Relaxed structures from a DFT study of these cases:
- an N dangling bond (backed by two Si and one Ga) with added F near the interface of Si3N4 on the polar faces of GaN
- an N dangling bond (backed by two Si and one Ga) near the interface of Si3N4 on the polar faces of GaN

They can include metastable forms and reference structures, such as a clean host or a free molecule. Learned potentials proposed many of the starting structures, and made any amorphous part.

A periodic cell (Ga75H20N146Si50, charge -1), relaxed in r2SCAN:
291
Lattice="11.4786 0 0 -0.4415 11.4701 0 -0.2932 -0.2245 23.9293" pbc="T T T"
H 7.243 10.297 0.02
N 10.162 1.233 0.443
N 0.034 6.629 0.545
N 9.185 4.406 0.687
N 1.686 0.432 0.837
N 6.994 1.965 0.794
N 3.839 2.715 0.838
N 0.764 3.567 0.835
N 6.134 4.981 0.766
N 2.168 8.856 0.829
N 10.538 9.634 0.781
N 4.303 11.091 0.779
N 3.059 5.777 0.862
N 8.304 7.355 0.926
N 5.265 8.078 0.891
N 7.417 10.403 1.008
Ga 8.739 2.499 1.251
Ga 10.135 7.838 1.348
Ga 9.232 10.973 1.314
Ga 6.529 0.273 1.446
Ga 0.404 1.679 1.357
Ga 5.693 3.171 1.407
Ga 10.952 4.874 1.42
Ga 4.753 6.261 1.415
Ga 1.785 7.028 1.366
Ga 0.841 10.182 1.384
Ga 3.373 0.901 1.452
Ga 2.584 4.086 1.464
Ga 7.847 5.56 1.462
Ga 3.917 9.338 1.49
Ga 6.999 8.614 1.559
N 0.355 1.739 3.333
N 8.795 2.502 3.267
N 10.966 4.829 3.339
N 1.692 7.085 3.349
N 10.104 7.843 3.309
N 9.219 10.935 3.293
N 6.532 0.194 3.397
N 3.473 0.944 3.4
N 5.653 3.257 3.365
N 2.57 4 3.404
N 7.874 5.547 3.38
N 4.814 6.313 3.382
N 3.909 9.36 3.408
N 0.814 10.119 3.357
N 7.001 8.609 3.461
Ga 1.681 0.447 3.989
Ga 10.09 1.234 3.991
Ga 7.011 1.993 3.962
Ga 3.9 2.73 4.029
Ga 0.803 3.506 3.999
Ga 9.21 4.264 3.985
Ga 6.1 5.026 4.022
Ga 3.024 5.802 3.988
Ga -0.053 6.599 4.019
Ga 8.35 7.332 4.021
Ga 2.121 8.858 4.021
Ga 10.528 9.643 3.975
Ga 7.454 10.425 4.008
Ga 5.228 8.079 4.06
Ga 4.343 11.154 4.056
N 7.004 1.981 5.928
N 0.807 3.505 5.95
N 9.212 4.269 5.933
N 3.02 5.797 5.947
N 10.523 9.64 5.931
N 1.684 0.45 5.956
N 10.088 1.217 5.951
N 3.899 2.736 5.973
N 6.112 5.025 5.959
N -0.068 6.577 5.961
N 8.339 7.337 5.958
N 5.224 8.088 5.991
N 2.129 8.867 5.965
N 7.45 10.408 5.957
N 4.341 11.152 5.995
Ga 6.557 0.204 6.607
Ga 3.445 0.959 6.626
Ga 0.375 1.727 6.624
Ga 8.759 2.486 6.592
Ga 5.669 3.236 6.599
Ga 2.576 4.014 6.609
Ga 10.977 4.781 6.597
Ga 7.879 5.545 6.572
Ga 4.783 6.29 6.609
Ga 1.711 7.077 6.599
Ga 10.1 7.871 6.607
Ga 7.001 8.619 6.584
Ga 3.893 9.364 6.617
Ga 0.805 10.142 6.619
Ga 9.212 10.905 6.614
N 8.754 2.49 8.537
N 5.66 3.226 8.539
N 10.99 4.782 8.543
N 7.872 5.554 8.504
N 4.788 6.275 8.549
N 1.716 7.077 8.535
N 6.992 8.62 8.523
N 6.544 0.189 8.561
N 3.442 0.956 8.571
N 0.381 1.723 8.586
N 2.576 4.006 8.559
N 10.104 7.894 8.551
N 3.89 9.346 8.551
N 0.81 10.132 8.58
N 9.209 10.901 8.568
Ga 9.201 4.293 9.137
Ga -0.056 6.591 9.145
Ga 8.328 7.343 9.129
Ga 10.081 1.221 9.201
Ga 6.985 1.978 9.206
Ga 3.898 2.737 9.243
Ga 6.121 4.996 9.183
Ga 3.013 5.786 9.21
Ga 5.23 8.068 9.151
Ga 2.131 8.849 9.226
Ga 7.437 10.392 9.2
Ga 4.314 11.133 9.188
Ga 1.697 0.43 9.27
Ga 0.833 3.504 9.252
Ga 10.54 9.672 9.29
N 8.339 7.364 11.039
N 10.059 1.233 11.133
N 9.196 4.335 11.055
N 6.135 4.955 11.122
N 3.003 5.786 11.147
N -0.061 6.625 11.06
N 5.241 8.028 11.08
N 4.275 11.082 11.116
N 1.689 0.405 11.22
N 6.995 1.96 11.156
N 3.899 2.733 11.178
N 0.826 3.516 11.242
N 2.142 8.82 11.179
N 7.421 10.387 11.163
N 10.544 9.73 11.313
Ga 6.469 0.164 11.725
Ga 8.77 2.557 11.708
Ga 10.959 4.855 11.664
Ga 7.856 5.606 11.729
Ga 4.797 6.224 11.725
Ga 10.087 7.886 11.734
Ga 6.992 8.577 11.708
Ga 0.351 1.694 11.848
Ga 1.678 7.033 11.822
Ga 3.931 9.273 11.752
Ga 3.453 0.945 11.879
Ga 5.673 3.185 11.894
Ga 2.616 4.026 11.947
Ga 9.12 10.995 11.881
Ga 0.924 10.098 12.001
H 3.475 0.972 13.431
H 0.241 1.493 13.387
N 9.029 2.938 13.544
N 6.132 0.098 13.558
N 10.795 5.205 13.591
N 8.096 5.776 13.634
N 5.025 6.062 13.612
N 10 7.827 13.632
N 6.98 8.266 13.594
N 1.402 7.124 13.741
N 4.063 8.665 13.741
N 2.942 4.307 13.805
N 9.043 -0.009 13.931
N 5.495 3.075 13.857
H -0.01 4.543 14.008
N 1.562 9.804 13.959
Si 9.146 4.56 14.084
Si 8.403 7.414 14.146
H 4.274 9.597 14.132
Si 5.498 7.57 14.193
Si 4.616 4.55 14.345
Si -0.218 6.837 14.264
H 0.461 2.672 14.456
Si 2.386 8.331 14.478
H 9.332 10.959 14.486
Si 5.721 1.49 14.571
Si 6.968 11.211 14.627
Si 8.88 1.724 14.716
N 0.561 3.411 15.155
N 7.33 1.387 15.335
Si 2.183 3.927 15.262
Si 0.908 10.599 15.253
N 1.545 0.801 15.517
N 10.683 10.652 15.682
N 9.214 4.321 15.752
N 4.699 0.514 15.899
N 10.13 1.838 15.927
N 3.349 2.767 15.879
N 5.699 7.647 15.906
N 8.472 7.863 15.855
N 6.589 10.181 15.915
N -0.384 6.794 16.018
N 4.727 4.829 16.092
Si 10.63 3.465 16.175
N 2.811 8.044 16.169
Si -0.071 0.81 16.289
Si 3.057 1.19 16.268
H 9.033 5.106 16.361
N 1.961 5.269 16.406
Si 7.039 8.597 16.429
Si 9.805 7.586 16.895
Si 4.383 7.934 16.896
N 1.292 10.02 16.898
Si 5.271 10.89 16.892
Si 4.548 3.351 16.989
H 6.44 2.086 17.08
Si 3.465 5.396 17.191
Si 0.511 5.761 17.154
Si -0.357 10.197 17.298
N 4.255 9.591 17.519
N 11.082 4.217 17.619
Si 2.522 9.171 17.598
N 5.712 2.38 17.739
H 6.812 6.042 17.84
N 2.622 1.348 17.929
N 10.304 8.917 17.941
N -0.128 0.312 18.014
N 9.399 6.438 18.092
N 4.072 6.704 18.101
N 7.091 8.77 18.148
N 6.865 0.124 18.172
N 3.507 4.017 18.216
H 2.09 0.598 18.343
H 8.776 2.133 18.604
N 0.608 6.753 18.596
Si 7.929 5.99 18.795
Si 2.679 2.734 18.929
Si 7.377 10.362 18.875
Si 5.931 1.275 19.148
N 9.65 2.204 19.122
Si 10.07 3.887 19.05
N 8.36 4.426 19.341
N 2.118 8.852 19.339
Si 10.371 0.684 19.416
Si 10.569 6.514 19.373
N 8.984 10.672 19.507
Si 10.116 9.297 19.643
Si 6.507 8.128 19.711
Si 4.281 6.277 19.817
Si 1.611 7.271 19.944
N 4.986 -0.06 19.956
N 1.298 3.028 19.96
N 3.801 2.31 20.139
N 10.93 4.979 20.081
N 5.436 4.905 20.177
N 7.502 6.864 20.248
N 2.57 5.865 20.279
N 9.905 7.773 20.323
N 4.901 7.926 20.272
N 6.646 9.755 20.316
N 6.401 2.472 20.38
Si 7.119 4.036 20.438
N 2.149 0.319 20.513
Si 1.129 4.654 20.609
N -0.021 9.887 20.602
Si 1.724 10.064 20.584
Si 3.782 0.746 20.796
Si 4.897 3.371 20.757
Si 4.787 9.738 20.8
Si 1.136 1.601 21.049
N 10.994 0.938 21.137
H -0.381 10.702 21.115
Si 8.697 7.375 21.47
H 0.168 8.235 21.529
N 0.709 7.372 21.571
N 3.144 9.874 21.68
Si 7.265 10.095 21.914
N 8.368 0.286 22.147
N 7.368 4.303 22.178
N 0.778 4.83 22.322
N 8.209 8.748 22.325
N 4.521 3.639 22.419
N 9.549 6.029 22.367
N 5.537 10.148 22.405
H 7.567 0.826 22.497
N 4.082 0.939 22.476
Si 9.808 1.26 22.495
N 1.679 2.302 22.537
N 10.124 3.035 22.522
H 5.502 6.124 22.571
Si -0.159 6.239 22.649
Si 8.972 4.398 22.839
Si 5.791 4.724 22.944
Si 3.432 2.406 23.044
Si 0.385 3.353 23.042
Si 4.055 10.826 22.957
H 1.931 8.628 23.736
H 10.171 9.393 23.689
H 7.957 7.284 23.844
H 5.011 7.908 23.801

A periodic cell (Ga75H20N146Si50, charge +1), relaxed in r2SCAN:
291
Lattice="11.4786 0 0 -0.4415 11.4701 0 -0.2932 -0.2245 23.9293" pbc="T T T"
H 7.239 10.292 0.021
N 10.162 1.233 0.441
N 0.033 6.631 0.544
N 9.184 4.406 0.687
N 6.992 1.966 0.79
N 3.84 2.716 0.839
N 0.762 3.569 0.836
N 6.131 4.982 0.766
N 2.169 8.858 0.826
N 10.538 9.635 0.778
N 4.301 11.094 0.779
N 1.685 0.439 0.871
N 3.055 5.776 0.892
N 8.302 7.355 0.926
N 5.264 8.08 0.89
N 7.416 10.402 1.008
Ga 8.734 2.5 1.256
Ga 9.23 10.971 1.316
Ga 6.533 0.274 1.45
Ga 0.388 1.69 1.368
Ga 5.696 3.172 1.414
Ga 10.948 4.876 1.425
Ga 4.764 6.266 1.42
Ga 1.773 7.039 1.375
Ga 10.13 7.841 1.35
Ga 0.837 10.173 1.385
Ga 3.386 0.905 1.463
Ga 2.578 4.072 1.474
Ga 7.847 5.561 1.466
Ga 3.919 9.34 1.492
Ga 6.999 8.614 1.563
N 0.354 1.739 3.337
N 8.794 2.502 3.267
N 10.966 4.829 3.341
N 10.104 7.843 3.309
N 9.218 10.934 3.293
N 6.532 0.194 3.398
N 3.472 0.945 3.405
N 5.653 3.256 3.369
N 2.569 4.001 3.408
N 7.873 5.546 3.382
N 4.811 6.312 3.383
N 1.692 7.085 3.35
N 3.909 9.361 3.408
N 0.814 10.121 3.354
N 7 8.608 3.463
Ga 1.68 0.447 3.993
Ga 10.086 1.232 3.993
Ga 7.011 1.992 3.966
Ga 3.902 2.731 4.034
Ga 0.8 3.507 4.004
Ga 9.208 4.263 3.987
Ga 6.101 5.025 4.025
Ga 3.023 5.803 3.995
Ga -0.056 6.598 4.02
Ga 8.349 7.331 4.021
Ga 2.123 8.86 4.022
Ga 10.526 9.643 3.974
Ga 7.454 10.424 4.009
Ga 5.228 8.08 4.061
Ga 4.345 11.153 4.059
N 7.004 1.98 5.932
N 9.212 4.268 5.935
N 10.525 9.639 5.93
N 1.685 0.449 5.959
N 10.089 1.217 5.952
N 3.899 2.735 5.978
N 0.809 3.504 5.954
N 6.111 5.024 5.962
N 3.02 5.795 5.953
N -0.067 6.575 5.963
N 8.34 7.336 5.959
N 5.223 8.085 5.993
N 2.128 8.866 5.967
N 7.45 10.407 5.958
N 4.341 11.151 5.998
Ga 6.558 0.202 6.604
Ga 3.445 0.957 6.625
Ga 0.375 1.724 6.622
Ga 8.76 2.485 6.589
Ga 5.67 3.235 6.598
Ga 2.576 4.013 6.609
Ga 10.977 4.78 6.594
Ga 7.88 5.544 6.569
Ga 4.783 6.289 6.609
Ga 1.711 7.076 6.598
Ga 10.1 7.869 6.601
Ga 7.001 8.617 6.579
Ga 3.893 9.363 6.614
Ga 0.805 10.14 6.616
Ga 9.212 10.904 6.609
N 8.755 2.487 8.539
N 5.661 3.224 8.545
N 10.991 4.779 8.545
N 7.872 5.552 8.505
N 1.717 7.072 8.54
N 10.105 7.891 8.55
N 6.993 8.617 8.522
N 6.544 0.187 8.563
N 3.443 0.954 8.577
N 0.383 1.72 8.589
N 2.578 4.003 8.568
N 4.787 6.272 8.556
N 3.89 9.344 8.553
N 0.812 10.131 8.582
N 9.21 10.899 8.567
Ga 9.201 4.29 9.129
Ga -0.058 6.589 9.138
Ga 8.329 7.341 9.121
Ga 5.232 8.068 9.141
Ga 10.083 1.218 9.194
Ga 6.989 1.974 9.197
Ga 3.9 2.732 9.235
Ga 0.831 3.501 9.244
Ga 6.124 4.994 9.175
Ga 3.013 5.783 9.204
Ga 2.131 8.847 9.216
Ga 7.439 10.389 9.188
Ga 4.316 11.13 9.18
Ga 1.698 0.429 9.266
Ga 10.54 9.668 9.276
N 8.339 7.362 11.037
N 10.064 1.232 11.133
N 9.197 4.332 11.052
N 6.139 4.952 11.127
N -0.06 6.623 11.06
N 5.242 8.024 11.081
N 4.278 11.077 11.117
N 1.694 0.405 11.229
N 6.998 1.955 11.157
N 3.904 2.728 11.188
N 3.008 5.78 11.163
N 2.142 8.814 11.178
N 7.425 10.383 11.159
N 0.831 3.516 11.25
N 10.545 9.726 11.309
Ga 6.475 0.157 11.708
Ga 8.775 2.554 11.699
Ga 10.956 4.854 11.654
Ga 7.865 5.606 11.715
Ga 4.808 6.225 11.706
Ga 10.086 7.885 11.723
Ga 6.996 8.577 11.696
Ga 3.93 9.268 11.736
Ga 0.35 1.691 11.848
Ga 1.673 7.034 11.807
Ga 3.459 0.931 11.875
Ga 5.685 3.184 11.871
Ga 2.621 4.017 11.909
Ga 9.125 10.991 11.861
Ga 0.916 10.093 11.98
H 3.51 0.976 13.437
H 0.242 1.513 13.393
N 9.016 2.939 13.541
N 6.141 0.092 13.551
N 10.78 5.205 13.586
N 8.079 5.779 13.635
N 5.024 6.06 13.616
N 9.998 7.82 13.628
N 6.976 8.269 13.591
N 1.414 7.087 13.747
N 4.058 8.653 13.742
N 2.989 4.291 13.843
N 9.047 -0.012 13.929
N 5.482 3.066 13.864
H -0.032 4.536 13.996
N 1.544 9.77 13.96
Si 9.134 4.559 14.082
Si 8.401 7.418 14.147
H 4.263 9.588 14.128
Si 5.498 7.59 14.196
Si -0.229 6.827 14.265
Si 4.676 4.553 14.371
H 0.469 2.685 14.455
Si 2.388 8.316 14.482
H 9.339 10.954 14.478
Si 5.724 1.467 14.564
Si 6.979 11.197 14.618
Si 8.889 1.717 14.703
N 0.553 3.43 15.154
N 7.33 1.381 15.323
Si 2.148 3.969 15.311
Si 0.897 10.58 15.252
N 1.548 0.79 15.507
N 10.678 10.651 15.683
N 9.202 4.325 15.753
N 4.698 0.54 15.885
N 10.132 1.842 15.919
N 3.301 2.804 15.907
N 5.7 7.646 15.907
N 8.471 7.866 15.854
N 6.581 10.178 15.909
N -0.385 6.797 16.019
N 4.747 4.825 16.105
Si 3.056 1.183 16.242
Si 10.616 3.472 16.18
N 2.816 8.037 16.174
Si -0.079 0.806 16.285
H 9.018 5.112 16.36
N 1.965 5.299 16.421
Si 7.041 8.596 16.436
Si 9.803 7.589 16.9
Si 4.388 7.943 16.903
N 1.287 10.014 16.894
Si 5.276 10.9 16.893
Si 4.569 3.359 17.009
H 6.456 2.092 17.09
Si 3.474 5.413 17.208
Si 0.496 5.775 17.167
Si -0.361 10.197 17.302
N 4.244 9.606 17.5
N 11.085 4.222 17.619
Si 2.514 9.172 17.607
N 5.712 2.371 17.738
H 6.818 6.041 17.839
N 2.619 1.355 17.907
N 10.3 8.919 17.943
N -0.116 0.318 18.012
N 9.403 6.439 18.096
N 4.088 6.712 18.107
N 7.086 8.774 18.149
N 6.86 0.126 18.168
N 3.506 4.013 18.205
H 1.975 0.653 18.251
H 8.765 2.139 18.63
N 0.606 6.762 18.601
Si 7.932 5.99 18.799
Si 2.68 2.729 18.938
Si 7.377 10.365 18.878
N 9.658 2.208 19.114
Si 10.071 3.89 19.056
Si 5.925 1.27 19.164
N 8.366 4.427 19.344
N 2.122 8.852 19.337
Si 10.373 0.688 19.42
Si 10.569 6.519 19.384
N 8.986 10.679 19.499
Si 10.113 9.301 19.647
Si 6.512 8.132 19.72
Si 4.291 6.285 19.833
Si 1.613 7.274 19.95
N 4.988 -0.069 19.954
N 1.312 3.028 19.966
N 3.832 2.297 20.108
N 10.942 4.98 20.081
N 5.435 4.902 20.165
N 7.505 6.864 20.249
N 2.576 5.864 20.27
N 9.902 7.777 20.329
N 4.904 7.93 20.277
N 6.65 9.76 20.318
N 6.411 2.473 20.378
Si 7.129 4.035 20.444
N 2.15 0.326 20.492
Si 1.138 4.657 20.616
N -0.019 9.89 20.597
Si 1.725 10.069 20.579
Si 3.783 0.738 20.793
Si 4.905 3.368 20.759
Si 4.79 9.738 20.809
N 10.995 0.937 21.135
Si 1.134 1.596 21.053
H -0.38 10.701 21.116
Si 8.696 7.375 21.48
H 0.174 8.237 21.53
N 0.71 7.369 21.566
N 3.141 9.884 21.675
Si 7.266 10.1 21.921
N 8.367 0.291 22.146
N 7.366 4.305 22.18
N 0.786 4.829 22.327
N 8.208 8.75 22.326
N 4.515 3.64 22.414
N 9.552 6.026 22.363
N 5.535 10.15 22.406
H 7.568 0.827 22.508
N 4.081 0.942 22.47
Si 9.806 1.261 22.503
N 1.676 2.294 22.541
N 10.125 3.037 22.519
H 5.494 6.12 22.565
Si -0.158 6.238 22.655
Si 8.972 4.397 22.844
Si 5.79 4.724 22.949
Si 3.433 2.405 23.049
Si 0.38 3.351 23.045
Si 4.056 10.83 22.961
H 1.932 8.627 23.733
H 10.168 9.392 23.686
H 7.951 7.282 23.845
H 5.013 7.909 23.8

A periodic cell (Ga75H20N146Si50, charge -1), relaxed in HSE06:
291
Lattice="11.4786 0 0 -0.4415 11.4701 0 -0.2932 -0.2245 23.9293" pbc="T T T"
H 7.247 10.293 0.02
N 10.164 1.233 0.443
N 0.031 6.63 0.539
N 9.186 4.407 0.683
N 6.996 1.964 0.814
N 3.841 2.714 0.835
N 0.765 3.567 0.831
N 6.135 4.981 0.763
N 2.167 8.856 0.836
N 10.539 9.635 0.789
N 4.306 11.087 0.773
N 1.687 0.431 0.857
N 3.058 5.777 0.882
N 8.306 7.357 0.928
N 5.267 8.078 0.899
N 7.419 10.4 1.007
Ga 8.741 2.499 1.252
Ga 9.232 10.972 1.318
Ga 6.531 0.269 1.447
Ga 3.378 0.901 1.45
Ga 0.405 1.682 1.359
Ga 5.693 3.173 1.407
Ga 10.953 4.874 1.414
Ga 4.755 6.26 1.419
Ga 1.781 7.028 1.368
Ga 10.136 7.838 1.353
Ga 0.841 10.182 1.394
Ga 2.584 4.082 1.465
Ga 7.848 5.561 1.459
Ga 3.918 9.338 1.492
Ga 7.001 8.613 1.564
N 0.354 1.739 3.335
N 8.798 2.503 3.268
N 10.967 4.829 3.335
N 10.105 7.842 3.313
N 9.219 10.935 3.297
N 6.533 0.191 3.399
N 3.476 0.943 3.4
N 5.654 3.257 3.367
N 2.57 3.997 3.405
N 7.875 5.546 3.378
N 4.816 6.313 3.386
N 1.69 7.085 3.352
N 3.91 9.36 3.411
N 0.813 10.118 3.365
N 7.003 8.608 3.465
Ga 1.682 0.448 3.987
Ga 10.091 1.234 3.993
Ga 7.012 1.992 3.959
Ga 3.901 2.729 4.029
Ga 0.803 3.506 4
Ga 9.211 4.264 3.985
Ga 6.102 5.025 4.024
Ga 3.024 5.801 3.985
Ga -0.053 6.597 4.02
Ga 8.35 7.33 4.023
Ga 2.122 8.857 4.024
Ga 10.528 9.643 3.979
Ga 7.455 10.424 4.012
Ga 5.229 8.079 4.062
Ga 4.344 11.153 4.058
N 7.005 1.98 5.927
N 9.213 4.268 5.933
N 3.021 5.796 5.947
N 10.523 9.639 5.935
N 1.686 0.45 5.956
N 10.089 1.216 5.953
N 3.9 2.735 5.974
N 0.807 3.505 5.95
N 6.114 5.024 5.96
N -0.068 6.575 5.963
N 8.34 7.336 5.96
N 5.225 8.087 5.993
N 2.13 8.866 5.968
N 7.451 10.407 5.96
N 4.342 11.151 5.997
Ga 6.558 0.203 6.608
Ga 3.446 0.958 6.626
Ga 0.376 1.726 6.623
Ga 8.759 2.486 6.591
Ga 5.671 3.235 6.598
Ga 2.577 4.014 6.607
Ga 10.978 4.781 6.597
Ga 7.88 5.543 6.574
Ga 4.783 6.289 6.609
Ga 1.712 7.076 6.599
Ga 10.1 7.869 6.608
Ga 7.001 8.618 6.586
Ga 3.894 9.363 6.618
Ga 0.806 10.141 6.619
Ga 9.212 10.904 6.616
N 8.754 2.489 8.537
N 5.662 3.225 8.538
N 10.99 4.781 8.543
N 7.873 5.553 8.505
N 4.788 6.273 8.549
N 1.715 7.075 8.536
N 6.993 8.618 8.525
N 6.546 0.188 8.562
N 3.444 0.954 8.572
N 0.382 1.722 8.585
N 2.577 4.005 8.558
N 10.104 7.892 8.553
N 3.891 9.344 8.552
N 0.81 10.13 8.58
N 9.209 10.899 8.571
Ga 9.202 4.291 9.138
Ga -0.056 6.59 9.146
Ga 8.328 7.341 9.131
Ga 10.082 1.22 9.199
Ga 6.985 1.977 9.207
Ga 3.899 2.736 9.241
Ga 0.834 3.504 9.249
Ga 6.122 4.994 9.183
Ga 3.013 5.785 9.211
Ga 5.23 8.066 9.152
Ga 2.131 8.848 9.225
Ga 7.437 10.391 9.202
Ga 4.317 11.131 9.188
Ga 1.699 0.429 9.268
Ga 10.541 9.67 9.291
N 8.338 7.362 11.04
N 10.059 1.232 11.132
N 9.197 4.332 11.056
N 6.136 4.952 11.122
N 3.004 5.786 11.148
N -0.062 6.623 11.062
N 5.242 8.025 11.083
N 4.28 11.076 11.117
N 1.691 0.403 11.219
N 6.995 1.959 11.156
N 3.899 2.733 11.176
N 0.828 3.517 11.237
N 2.142 8.818 11.179
N 7.422 10.384 11.167
N 10.544 9.728 11.315
Ga 6.471 0.163 11.728
Ga 8.77 2.555 11.708
Ga 10.959 4.853 11.663
Ga 7.857 5.604 11.728
Ga 4.799 6.22 11.727
Ga 10.085 7.883 11.736
Ga 6.992 8.573 11.712
Ga 0.354 1.695 11.84
Ga 1.677 7.033 11.822
Ga 3.93 9.267 11.751
Ga 3.458 0.942 11.872
Ga 5.672 3.184 11.896
Ga 2.617 4.026 11.945
Ga 9.12 10.996 11.878
Ga 0.924 10.097 11.999
H 3.49 0.969 13.431
H 0.246 1.496 13.386
N 9.03 2.937 13.544
N 6.136 0.105 13.562
N 10.799 5.201 13.592
N 8.1 5.77 13.632
N 5.026 6.053 13.614
N 9.994 7.818 13.633
N 6.977 8.255 13.596
N 1.395 7.129 13.742
N 4.059 8.656 13.741
N 2.938 4.307 13.807
N 9.041 -0.001 13.938
N 5.486 3.071 13.859
H -0.011 4.54 14.013
N 1.561 9.804 13.96
Si 9.153 4.557 14.081
Si 8.4 7.405 14.148
H 4.274 9.584 14.133
Si 5.494 7.561 14.193
Si 4.608 4.542 14.349
Si -0.223 6.833 14.263
H 0.468 2.668 14.469
Si 2.382 8.332 14.479
H 9.329 10.971 14.492
Si 5.715 1.49 14.575
Si 6.967 11.222 14.633
Si 8.881 1.728 14.721
N 0.565 3.411 15.163
N 7.328 1.391 15.338
Si 2.185 3.934 15.268
Si 0.912 10.6 15.256
N 1.55 0.801 15.522
N 9.218 4.317 15.747
N 10.689 10.658 15.681
N 4.701 0.523 15.899
N 10.136 1.84 15.926
N 3.349 2.773 15.88
N 5.697 7.647 15.905
N 8.468 7.859 15.856
N 6.588 10.184 15.915
N -0.39 6.79 16.017
N 4.717 4.83 16.095
Si 10.632 3.467 16.174
N 2.811 8.046 16.171
Si -0.064 0.812 16.288
Si 3.06 1.195 16.27
H 9.034 5.098 16.358
N 1.954 5.27 16.414
Si 7.035 8.599 16.423
Si 9.803 7.584 16.894
Si 4.383 7.938 16.895
N 1.291 10.021 16.897
Si 5.272 10.895 16.891
Si 4.541 3.353 16.993
H 6.424 2.073 17.078
Si 3.459 5.399 17.194
Si 0.499 5.761 17.155
Si -0.357 10.199 17.296
N 4.251 9.594 17.51
N 11.074 4.224 17.619
Si 2.522 9.169 17.592
N 5.701 2.374 17.737
H 6.81 6.051 17.846
N 2.62 1.357 17.928
N 10.303 8.917 17.935
N -0.127 0.312 18.012
N 9.401 6.437 18.093
N 4.069 6.708 18.099
N 7.087 8.775 18.144
N 6.853 0.126 18.172
N 3.51 4.022 18.223
H 2.088 0.608 18.341
H 8.775 2.142 18.625
N 0.604 6.756 18.593
Si 7.932 5.995 18.798
Si 2.684 2.736 18.933
Si 7.371 10.366 18.869
Si 10.07 3.896 19.049
Si 5.917 1.281 19.147
N 9.659 2.212 19.12
N 8.362 4.432 19.345
N 2.12 8.851 19.333
Si 10.375 0.687 19.414
Si 10.569 6.519 19.375
N 8.982 10.677 19.497
Si 10.113 9.302 19.632
Si 6.506 8.131 19.706
Si 4.279 6.281 19.813
Si 1.607 7.272 19.935
N 4.987 -0.06 19.956
N 1.305 3.035 19.963
N 3.808 2.303 20.138
N 10.934 4.985 20.08
N 5.434 4.91 20.186
N 7.501 6.867 20.247
N 2.568 5.869 20.274
N 9.9 7.78 20.32
N 4.901 7.931 20.265
N 6.646 9.758 20.311
N 6.399 2.482 20.372
Si 7.114 4.048 20.437
N 2.147 0.321 20.506
Si 1.131 4.663 20.607
N -0.019 9.892 20.585
Si 1.726 10.066 20.57
Si 3.78 0.738 20.798
Si 4.899 3.369 20.757
Si 4.79 9.745 20.793
Si 1.139 1.607 21.046
N 10.998 0.94 21.137
H -0.376 10.705 21.099
Si 8.693 7.378 21.465
H 0.152 8.226 21.502
N 0.699 7.367 21.553
N 3.148 9.888 21.666
Si 7.268 10.094 21.908
N 8.377 0.28 22.15
N 7.368 4.304 22.177
N 0.777 4.831 22.32
N 8.202 8.745 22.323
N 4.523 3.634 22.418
N 9.546 6.029 22.362
N 5.538 10.15 22.396
H 7.574 0.824 22.482
N 4.079 0.937 22.476
Si 9.814 1.258 22.499
N 1.68 2.304 22.535
N 10.125 3.034 22.525
H 5.495 6.12 22.57
Si -0.166 6.236 22.639
Si 8.973 4.398 22.837
Si 5.791 4.721 22.939
Si 4.058 10.827 22.95
Si 3.432 2.406 23.041
Si 0.384 3.354 23.038
H 1.928 8.632 23.745
H 10.174 9.393 23.7
H 7.964 7.29 23.848
H 5.015 7.905 23.811
